Computed values

[HSE06] WPd3Cu2 [P4/mmm, No. 123]: density of states within about 0.4 eV of the Fermi level = 0.417 states/eV per atom
[r2SCAN] Zr6In4AlGa [I4/mmm, No. 139]: transverse speed of sound in a polycrystal = 2.751 km/s, elastic Debye temperature = 330.8 K
[HSE12] α-cristobalite BeF2 [P41212], (001) surface, 9.9 Å film: calculated smallest direct gap = 9.612 eV
[HSE06+D3(BJ)] BiSbS3 [C2/m] (remark: doubtful: it includes the strain energy of another functional's geometry): formation energy = -0.36 eV/atom
[SevenNet-l3i5+D3(BJ) (machine-learned potential)] B5SbAs4 [R3m, No. 160], neutral V_B defect (site 3 of 5), supercell size: 30 atoms, reference: pure elements: formation energy = 1.29 eV
[HSEsol] Ga4P3Bi [P-43m]: calculated band gap = 0.59 eV
[HSE06] FeCoNi [Pnma, No. 62], (001) surface plane, 14.9 Å thin film: magnetic moment = 1.89 μB/atom
[PET-OMat-S (machine-learned potential)] MgScPd4Sn2 [R-3m, No. 166]: shear modulus (Hill average) = 30.18 GPa, Young's modulus (Hill average) = 83.21 GPa, elastic constant C11 = 173.7 GPa, elastic constant C12 = 92.45 GPa, elastic constant C13 = 75.80 GPa, elastic constant C33 = 191.8 GPa
[LDA] TiCoP [Pnma, No. 62], (010) surface plane, 3.5 Å thin film: density of states within about 0.2 eV of the Fermi level = 1.036 states/eV per atom
[HSE06] MgZr3Rh4 [R-3m, No. 166], neutral V_Mg defect, supercell size: 32 atoms: density of states within about 0.4 eV of the Fermi level = 0.550 states/eV per atom
[r2SCAN] MgScRhIn3 [Pmma, No. 51], Ta_Sc defect, substituted fraction x = 1/4: substitution energy = 3.01 eV
[PBEsol] Sn2Ge3S2Se3 [Cm, No. 8], (010) surface plane, 7.9 Å thin film: electron affinity = 3.97 eV
[HSE06] Sr3Ca2Sb3 [P63/mcm, No. 193], Sc_Ca defect, substituted fraction x = 1/8: density of states within about 0.4 eV of the Fermi level = 0.316 states/eV per atom
[BEEF-vdW] IrCoZn6 [Pmm2, No. 25]: density of states within about 0.4 eV of the Fermi level = 0.436 states/eV per atom
[BEEF-vdW] Co2CuAg4Al [P4mm, No. 99] (remark: doubtful: it includes the strain energy of another functional's geometry): formation energy = 0.16 eV/atom
[HSE03] ZrNbMoIr [F-43m]: density of states within about 0.4 eV of the Fermi level = 0.332 states/eV per atom
[BLYP] NiAuSn4 [P4/mmm, No. 123]: volume = 25.5 Å³/atom
[rev-vdW-DF2] LaPt4Ge12 [Im-3, No. 204], neutral Ge_Pt defect, supercell size: 34 atoms: density of states within about 0.4 eV of the Fermi level = 0.392 states/eV per atom
[HSE06] RbBeCl3 [Cmc21, No. 36]: calculated smallest direct gap = 6.681 eV
[r2SCAN+rVV10] Hg2NiTeO6 [R-3, No. 148] (remark: not the ground state): largest spin moment on one atom = 1.701 μB
[r2SCAN] V7W2Mo2 [C2/m, No. 12]: volume = 14.1 Å³/atom
[evGW@r2SCAN] NaCu3ZrSe2S2 [Cmm2, No. 35]: calculated band gap = 2.45 eV
[r2SCAN] Ni2Cu [C2/c], (010) surface, 8.6 Å film: calculated band gap = 0.00 eV
[r2SCAN] Ta5Rh4Pt [P4/mmm], (110) surface, 4.0 Å film: work function = 4.16 eV